We ran DFT (r2SCAN) on the thorium iridium germanide ThIr<sub>2</sub>Ge<sub>2</sub> [P4/nmm] and found that its electronic DOS at the Fermi energy is 0.55 per eV per atom.

We ran DFT (r2SCAN) on N<sub>4</sub>SiTi<sub>3</sub> [Pm-3m] and found that its electronic DOS at the Fermi energy is 0.44 per eV per atom.

We ran DFT (r2SCAN) on SrRh4Ga6 [P-6m2] and found that its electronic DOS at the Fermi energy is 0.47 per eV per atom.

We ran DFT (r2SCAN) on LaIr2Ge [I41/amd] and found that its electronic DOS at the Fermi energy is 0.30 per eV per atom.